Computed values

- cubic ordered AlTe₀.₇₅S₀.₂₅ (Pm3̄m, no. 221): r2SCAN-L (remark: doubtful: the cell and its end members may not have kept one structure) energy relative to the composition-weighted average of AlTe and AlS in their Fm3̄m forms 59.23 meV/atom